First-principles data

With SCAN+rVV10, we obtain for nickel perrhenate (NiRe2O8) (P-3m1) (under biaxial strain of +2% in the (0001) plane) a net magnetic moment of 0.18 μB/atom.
Calculations on PtNiSi (P3m1) with PBEsol yield a resistivity times mean free path, ρλ (in the basal plane) of 11.33 10⁻¹⁶ Ω m², a resistivity times mean free path, ρλ (along c) of 10.74 10⁻¹⁶ Ω m², a Poisson's ratio (Hill average) of 0.355, a longitudinal speed of sound in a polycrystal of 4.763 km/s, a transverse speed of sound in a polycrystal of 2.260 km/s and an elastic Debye temperature of 320.4 K.
Calculations on AlPOTeSe2 (P1) with r2SCAN+D3(BJ) yield a mean electronic relative permittivity of 5.462 and a long-wavelength refractive index (mean over directions) of 2.337.
Calculations on K2InBiI6 (R-3) with r2SCAN (remark: without LO-TO splitting) yield a highest zone-center phonon frequency of 109 cm-1.
With MGGAC, we obtain for BaSeSO6 (R3) (under biaxial strain of +1.6% in the (0001) plane) a calculated smallest direct gap of 5.114 eV.
Calculations on Ti4CuAg (P4/mmm) (on the lattice of Ti4AuAg) with HISS yield a calculated band gap of 0.00 eV.
With r2SCAN, we obtain for Sc2InS (R-3m) a resistivity times mean free path, ρλ (in the basal plane) of 15.53 10⁻¹⁶ Ω m² and a resistivity times mean free path, ρλ (along c) of 22.42 10⁻¹⁶ Ω m².
With SevenNet-l3i5 (machine-learned potential), we obtain for HfTaNbCu (F-43m) a formation energy of 0.14 eV/atom.
With HSE06, we obtain for TiVC (R-3m) a calculated band gap of 0.00 eV.
With PBEsol, we obtain for LaLuNb2O8 (Cm) (+2% biaxial strain in the (001) plane, other dimensions held) an energy relative to the unstrained cell of 9.102 meV/atom and a mean in-plane stress, positive in tension of 5.231 GPa.
With HISS, we obtain for TaRuNi4 (F-43m) (remark: doubtful: the run may have ended in a false, metastable or unconverged electronic or spin state) a net magnetic moment of 0.72 μB/atom.
Calculations on CuInPbTe3Se (P1) with LDA yield a volume of 30.0 Å³/atom.
Calculations on tin disulfide (SnS2) (Pna2_1) with LAK yield a calculated smallest direct gap of 2.566 eV. As measured, SnS2 (CdI2 type (C6), P-3m1) has a smallest direct gap of 2.88 eV (direct transition, optical absorption).
Calculations on LaTiNi2 (Amm2) with r2SCAN yield a calculated band gap of 0.00 eV.
With r2SCAN, we obtain for MgCu2SiTe4 (I-42m) a hole mass (harmonic mean over directions) of 0.297 m_e.
Calculations on zinc-blende manganese telluride with HSE06 (remark: not the ground state) yield a density of 4.584 g/cm³, a mean distance to the nearest neighbour of 2.780 Å, a lattice constant a of 6.419 Å and a mean distance from the Mn site to its 4 nearest neighbours of 2.780 Å. When MnTe (F-43m) is measured, a = 6.338 Å (α, zinc blende, 298 K). When MnTe (hexagonal, P63/mmc) is measured, the density is 6.2 g/cm³.
With PBEsol, we obtain for ordered Ga0.75Al0.25As (P3m1) (remark: doubtful) a lattice thermal conductivity along the c axis at 300 K of 24.22 W/(m K).
Calculations on RuMo3C2N2 (P-3m1) with PBEsol yield a volume of 9.8 Å³/atom.
With HSE06, we obtain for TiSi2-type titanium digermanide (-1.5% uniaxial deformation along [001], cell otherwise fixed) (remark: without LO-TO splitting) a highest zone-center phonon frequency of 345 cm-1.
Calculations on HfZrSn (I4mm) with r2SCAN+SOC yield a formation energy of -0.40 eV/atom.
With r2SCAN, we obtain for La2NiPtSi2 (Pc) a volume of 21.3 Å³/atom.
With LDA, we obtain for Pb4ZnS4Te (Imm2) a volume of 30.6 Å³/atom.
Calculations on Zr4AuInN2 (P-6m2) with r2SCAN yield a resistivity from phonons at 300 K (in the basal plane) of 31.93 μΩ cm, a resistivity from phonons at 300 K (along c) of 91.82 μΩ cm, an electron-phonon coupling constant λ of 0.454 and an electrons' mean free path at 300 K of 5.418 nm.
With r2SCAN, we obtain for SiWCN (P3m1) a density of 9.098 g/cm³, a mean distance to the nearest neighbour of 1.873 Å, a lattice constant a of 2.910 Å, a lattice constant c of 5.922 Å and a mean distance from the Si site to its 4 nearest neighbours of 1.800 Å.